Crystal & Symmetry & Case & Theory & Remark & Result & experiment \\
\hline
Lu3Co2Zn & P4/mmm & at the lattice parameters of Y3Co2Zn & GAM & - & density of electronic states g(E) within roughly 0.2 eV on either side of the Fermi level 0.935 states/eV per atom; spin polarization near EF -24.15 %; maximum local spin moment 1.175 Bohr magnetons & - \\
HfTiSSe3 & Pm & - & vdW-DF-C09 & - & density of electronic states g(E) within roughly 0.2 eV on either side of the Fermi level 0.124 states/eV per atom & - \\
L12 UAl3 & - & uniaxial [001] strain of +1.5% & PBEsol+SOC & not the ground state & density of electronic states g(E) within roughly 0.2 eV on either side of the Fermi level 1.611 states/eV per atom; maximum local spin moment 1.485 Bohr magnetons; magnitude of the largest atomic orbital magnetic moment 1.582 Bohr magnetons & - \\
Fe3Co3Pt2 & Pmm2 & - & DFT (LDA) & - & density of electronic states g(E) within roughly 0.2 eV on either side of the Fermi level 1.097 states/eV per atom; spin polarization near EF -50.80 %; maximum local spin moment 2.638 Bohr magnetons & - \\
Y2AgZn4Ga3 & P-4m2 & - & PBEsol+SOC & - & density of electronic states g(E) within roughly 0.2 eV on either side of the Fermi level 0.352 states/eV per atom & - \\
PbHgTe2 & Amm2 & - & SCAN & - & density of electronic states g(E) within roughly 0.2 eV on either side of the Fermi level 0.564 states/eV per atom & - \\
CaCu5-type YCo5 & - & uniaxial [11-20] strain of -2% & AM05 & - & density of electronic states g(E) within roughly 0.2 eV on either side of the Fermi level 1.578 states/eV per atom; spin polarization near EF -73.39 %; maximum local spin moment 1.420 Bohr magnetons & unstrained YCo5 (CaCu5 type, P6/mmm): ordered moment = 1.77 μB (for Co, 2c site, neutron diffraction) \\
Sc6In2N & Fm-3m & - & DFT (LDA) & - & density of electronic states g(E) within roughly 0.2 eV on either side of the Fermi level 0.861 states/eV per atom & - \\
Ca3YPt4 & I4/mmm & - & AM05 & - & density of electronic states g(E) within roughly 0.2 eV on either side of the Fermi level 0.312 states/eV per atom & - \\
Mo4Fe & I4/m & - & DFT-PBEsol & - & density of electronic states g(E) within roughly 0.2 eV on either side of the Fermi level 0.781 states/eV per atom; spin polarization near EF 18.12 %; maximum local spin moment 2.255 Bohr magnetons & - \\
TaRuCoPt & Pmmm & - & DFT-PBEsol & - & density of electronic states g(E) within roughly 0.2 eV on either side of the Fermi level 0.685 states/eV per atom; mean Fermi velocity ⟨vF⟩ 3.787 10⁵ m/s & - \\
Ti2MoN3 & Immm & at 12 gigapascals & DFT-r2SCAN & - & density of electronic states g(E) within roughly 0.2 eV on either side of the Fermi level 0.399 states/eV per atom & - \\
BeHgGe2N4 & C222 & - & DFT-r2SCAN & - & density of electronic states g(E) within roughly 0.2 eV on either side of the Fermi level 0.134 states/eV per atom & - \\
Ce2Ru2Al2C & C2/m & - & HSE03 & - & density of electronic states g(E) within roughly 0.2 eV on either side of the Fermi level 0.500 states/eV per atom; spin polarization near EF 0.59 %; maximum local spin moment 0.944 Bohr magnetons & - \\
LuNi3Si2 & P6/mmm & - & rev-vdW-DF2 & - & density of electronic states g(E) within roughly 0.2 eV on either side of the Fermi level 0.674 states/eV per atom & - \\
Ta3Ni4 & I4/mmm & +2% uniaxial strain along [100], other dimensions held & TM & - & density of electronic states g(E) within roughly 0.2 eV on either side of the Fermi level 0.510 states/eV per atom & - \\